| Compound | Symmetry | Case | Method | Remark | Local spin population from Voronoi analysis [electrons] | N_s↑ − N_s↓ in the atom's PAW sphere [electrons] | p-orbital spin population in the atom's PAW sphere [electrons] | N_d↑ − N_d↓ in the atom's PAW sphere [electrons] |
|---|---|---|---|---|---|---|---|---|
| monoclinic HfO2 | P21/c | La on Hf's site, charge +2, spin 3/2, about C1 symmetry, nucleus: Hf with 7 O at 2.05 to 2.18 Å, 7.86 Å from the atom with the most spin | hybrid DFT (HSE06) | a lower, rearranged state exists | -0.024 | -0.001 | -0.001 | -0.024 |